Formula  Space group  Theory  Remark  Density [g/cm³]  experiment
CeHCl2  #194  r²SCAN+rVV10  -  4.02  -
YCo5  P6/mmm  r2SCAN  -  7.71  density = 7.59 g/cm³ (hexagonal)
La2Ni4InSn3  #115  r2SCAN  -  8.03  -
CaRu2Ga3  Cmcm  r2SCAN  -  6.93  -
C9H6N12S4Zn4  #160  r²SCAN+rVV10  -  2.45  -
Ba2MnGaSe5  #36  r²SCAN+rVV10  -  5.34  -
Sr2CrF8  #12  r²SCAN+U  -  3.85  -
La2Ir3PdSn4  P-4m2  r2SCAN  -  10.7  -
PdPt6Ge  Fmmm  r2SCAN  elastically unstable  18.4  -
TaMo2O8  #8  r²SCAN+U  -  4.71  -
NaZnMoO4(OH)  #62  r2SCAN  -  3.99  density = 3.965 g/cm³ (single crystal, calculated from lattice parameters, X-ray)
AgAuTe2  #71  r²SCAN+rVV10  -  8.81  -